Task: estimate the PBE+D3(BJ) result for Cd3Br2Cl4 (space group P-1).
Answer: mean distance from Br to its 3 nearest neighbours 2.772 Å